DFT results

Formula & Symmetry & Case & Functional & Remark & Result \\
\hline
Na6Cr2O8BrCl & P4mm & on the lattice of Ag6Cr2O8BrCl & LDA & doubtful & harmonic average of the effective mass of holes over crystal directions 4.391 m_e \\
ZnHfO3 (zinc hafnium oxide) & R3c & applied [11-20]–[0001] shear of +3% & PBEsol & doubtful & harmonic average of the effective mass of holes over crystal directions 2.788 m_e \\
WMoO6 (tungsten molybdenum oxide) & Pmm2 & +0.75% [001] uniaxial strain & PBE+rVV10L+U & doubtful & harmonic average of the effective mass of holes over crystal directions 1.681 m_e \\
LiLaW2Se8 (lithium lanthanum tungsten selenide) & I-4 & - & PBEsol & - & harmonic average of the effective mass of holes over crystal directions 1.023 m_e \\
HfSnO2S & P4/mmm & P = 4 GPa & GLLB-SC & - & harmonic average of the effective mass of holes over crystal directions 0.146 m_e \\
Tl2Cs2I3Cl3 & R3m & ε_biax = +0.5% in the (0001) plane & PBEsol & - & harmonic average of the effective mass of holes over crystal directions 0.667 m_e; E_strained − E_unstrained 0.084 meV/atom; mean biaxial stress (tension positive) 0.108 GPa \\
K3Cl2I & P-6m2 & P = 6 GPa & r²SCAN & - & harmonic average of the effective mass of holes over crystal directions 0.802 m_e \\
Al2SiO5 & Pnnm & -2.25% biaxial strain parallel to (001), zero out-of-plane strain & PBE & - & harmonic average of the effective mass of holes over crystal directions 3.254 m_e; E_strained − E_unstrained 12.31 meV/atom; mean biaxial stress (tension positive) -7.940 GPa \\
HfSn5N8 (hafnium tin nitride) & I-4 & - & PBEsol & - & harmonic average of the effective mass of holes over crystal directions 0.362 m_e \\
Cs2SnCdI6 (cesium tin cadmium iodide) & P4/m & +1.5% biaxial strain parallel to (100), zero out-of-plane strain & PBEsol & - & harmonic average of the effective mass of holes over crystal directions 0.333 m_e \\
2H-ScCuO2 & P63/mmc & - & PBEsol & doubtful & harmonic average of the effective mass of holes over crystal directions 2.003 m_e \\
cubic HfO2 & Fm-3m & - & RPBE & - & harmonic average of the effective mass of holes over crystal directions 0.718 m_e \\
Hf3SnO8 & P2/m & at 3 GPa & PBE & - & harmonic average of the effective mass of holes over crystal directions 1.826 m_e \\
InGa2Al2As5 & Cm & +2% biaxial strain in the (001) plane & PBE & - & harmonic average of the effective mass of holes over crystal directions 0.072 m_e; E_strained − E_unstrained 6.587 meV/atom; mean biaxial stress (tension positive) 2.127 GPa \\
In3GaS4 (indium gallium sulfide) & - & isolated sheet, under an in-plane biaxial strain of +0.5% & PBE & - & harmonic average of the effective mass of holes over crystal directions 6.286 m_e \\
ScInAlN3 (scandium indium aluminum nitride) & P3m1 & - & PBE & - & harmonic average of the effective mass of holes over crystal directions 0.716 m_e \\